amorphous indium zinc oxide with an atomic In:Zn ratio of 5:1, O atom (bonded to 4 In; 2.61 Å from the defect) at an O vacancy holding one H (charge -1; as H on metal; the missing O was bonded to 3 In; nearest metals In at 1.7 Å, In at 1.9 Å, In at 2.3 Å, Zn at 3.0 Å and In at 3.8 Å) by DFT-r2SCAN (remark: not checked against measurements; a learned potential made the glass; it may ionize in a larger cell; metals trap two of the electrons, and in HSE06 such forms are almost never as stable as charge +1; without the cell's charged background, about 0.2 eV higher per unit of positive charge; with the core hole its sign may differ) → O 1s binding energy shift without final-state effects, relative to the O average in the defect-free film -0.10 eV, O 1s binding energy shift in the initial-state approximation, relative to the same atom without the defect -0.29 eV
amorphous indium gallium oxide with an atomic In:Ga ratio of 1:5, O atom (bonded to 3 Ga; 3.05 Å from the defect) at an O vacancy holding one H (charge -1; as H on metal; the missing O was bonded to 3 Ga; nearest metals Ga at 1.7 Å, Ga at 1.8 Å, Ga at 2.2 Å, In at 3.2 Å and Ga at 3.4 Å) by DFT-r2SCAN (remark: not checked against measurements; a learned potential made the glass; metals trap two of the electrons, and in HSE06 such forms are almost never as stable as charge +1; without the cell's charged background, about 0.2 eV higher per unit of positive charge; with the core hole its sign may differ) → O 1s binding energy shift without final-state effects, relative to the O average in the defect-free film -0.20 eV, O 1s binding energy shift in the initial-state approximation, relative to the same atom without the defect 0.01 eV
non-crystalline InGaZnO4 formed by cooling at 3 kelvin per picosecond, O atom (bonded to 1 In, 1 Ga and 1 Zn; 3.43 Å from the defect) at an O vacancy (charge +2; the missing O was bonded to 1 In and 1 Ga; nearest metals In at 2.3 Å, Zn at 2.9 Å, Ga at 3.1 Å, In at 3.2 Å and In at 3.3 Å) by DFT-r2SCAN (remark: not checked against measurements; a learned potential made the glass; includes a lasting rearrangement of the glass; without the cell's charged background, about 0.2 eV higher per unit of positive charge; with the core hole its sign may differ) → O 1s binding energy shift without final-state effects, relative to the O average in the defect-free film 0.04 eV, O 1s binding energy shift in the initial-state approximation, relative to the same atom without the defect 0.08 eV
amorphous gallium zinc oxide with an atomic Ga:Zn ratio of 1:1, O atom (bonded to 1 Ga and 2 Zn; 2.93 Å from the defect) at an O vacancy holding one H (charge +1; as H on metal; the missing O was bonded to 1 Ga and 2 Zn; nearest metals Zn at 2.0 Å, Ga at 2.1 Å, Zn at 2.3 Å, Ga at 2.9 Å and Ga at 3.2 Å) by DFT-r2SCAN (remark: not checked against measurements; a learned potential made the glass; without the cell's charged background, about 0.2 eV higher per unit of positive charge; with the core hole its sign may differ) → O 1s binding energy shift without final-state effects, relative to the O average in the defect-free film 0.12 eV, O 1s binding energy shift in the initial-state approximation, relative to the same atom without the defect 0.27 eV
amorphous InGaZnO_x (In/Ga/Zn molar ratio 1/4/1), O atom (bonded to 1 In and 2 Ga; 3.84 Å from the defect) at interstitial H (charge -1; as H on metal; nearest metals In at 1.8 Å, Ga at 2.2 Å, Ga at 2.5 Å, Ga at 2.7 Å and In at 2.8 Å) by DFT-r2SCAN (remark: not checked against measurements; a learned potential made the glass; usually not the lowest form at this charge; includes a lasting rearrangement of the glass; without the cell's charged background, about 0.2 eV higher per unit of positive charge; with the core hole its sign may differ) → O 1s binding energy shift without final-state effects, relative to the O average in the defect-free film -0.21 eV, O 1s binding energy shift in the initial-state approximation, relative to the same atom without the defect 0.00 eV
amorphous indium gallium oxide with an atomic In:Ga ratio of 2:1, O atom (bonded to 4 In; 3.52 Å from the defect) at interstitial H (charge +1; as a hydroxyl; nearest metals In at 2.5 Å, In at 2.7 Å, In at 2.7 Å, In at 2.8 Å and In at 2.9 Å) by DFT-r2SCAN (remark: not checked against measurements; a learned potential made the glass; without the cell's charged background, about 0.2 eV higher per unit of positive charge; with the core hole its sign may differ) → O 1s binding energy shift without final-state effects, relative to the O average in the defect-free film -0.20 eV, O 1s binding energy shift in the initial-state approximation, relative to the same atom without the defect 0.09 eV
amorphous indium gallium oxide with an atomic In:Ga ratio of 1:2, O atom (bonded to 1 In and 2 Ga; 3.05 Å from the defect) at an O vacancy holding one H (charge +1; as H on metal; the missing O was bonded to 2 In and 1 Ga; nearest metals Ga at 1.9 Å, In at 2.7 Å, Ga at 3.0 Å, Ga at 3.2 Å and In at 3.2 Å) by DFT-r2SCAN (remark: not checked against measurements; a learned potential made the glass; without the cell's charged background, about 0.2 eV higher per unit of positive charge; with the core hole its sign may differ) → O 1s binding energy shift without final-state effects, relative to the O average in the defect-free film -0.16 eV, O 1s binding energy shift in the initial-state approximation, relative to the same atom without the defect 0.06 eV
amorphous InGaZnO_x (In/Ga/Zn molar ratio 2/3/1), O atom (bonded to 3 In and 1 Zn; 2.96 Å from the defect) at interstitial H (charge +1; as a hydroxyl; nearest metals Ga at 2.4 Å, Ga at 2.6 Å, In at 2.7 Å, Ga at 2.8 Å and Ga at 3.0 Å) by DFT-r2SCAN (remark: not checked against measurements; a learned potential made the glass; without the cell's charged background, about 0.2 eV higher per unit of positive charge; with the core hole its sign may differ) → O 1s binding energy shift without final-state effects, relative to the O average in the defect-free film 0.31 eV, O 1s binding energy shift in the initial-state approximation, relative to the same atom without the defect -0.18 eV